First-principles data

When Br5 In1 Sn1 Tl2 (No. 36) is calculated with r2SCAN+rVV10, the principal component of the electric field gradient at the indium site is -4.82 ×10²¹ V/m², the ηQ(In) is 0.88, the magnitude of CQ(In) is 89.9 MHz, the position of the highest-frequency peak in the indium NQR spectrum is 14.0 MHz, the principal component of the electric field gradient at the tin site is -2.15 ×10²¹ V/m² and the ηQ(Sn) is 0.25.

We ran r2SCAN+rVV10 on N1 Tb3 Te3 (No. 14) and found that its principal component of the electric field gradient at the nitrogen site is 0.89 ×10²¹ V/m², its ηQ(N) is 0.35, its magnitude of CQ(N) is 0.439 MHz and its position of the highest-frequency peak in the nitrogen NQR spectrum is 0.368 MHz.

We ran DFT (r2SCAN) on Cu1 Pd2 Sn1 (No. 123) and found that its principal component of the electric field gradient at the palladium site is -7.79 ×10²¹ V/m², its ηQ(Pd) is 0.46, its magnitude of CQ(Pd) is 124 MHz, its position of the highest-frequency peak in the palladium NQR spectrum is 35.9 MHz, its principal component of the electric field gradient at the copper site is -4.89 ×10²¹ V/m² and its ηQ(Cu) is 0.00.

When Fe1 Na1 O6 Se2 (No. 62) is calculated with r2SCAN+U, the principal component of the electric field gradient at the sodium site is -0.29 ×10²¹ V/m², the ηQ(Na) is 0.74, the magnitude of CQ(Na) is 0.720 MHz, the position of the highest-frequency peak in the sodium NQR spectrum is 0.391 MHz, the principal component of the electric field gradient at the iron site is -2.03 ×10²¹ V/m² and the ηQ(Fe) is 0.17.